Calculations on W3Mo (space group P4/mmm) with r2SCAN yield an avg. on-site spring constant k of W of 285 N/m and an avg. on-site spring constant k of Mo of 278 N/m. Calculations on Ca4In2N (space group I41/amd, no. 141) with r2SCAN yield a ħω_max of 53 meV.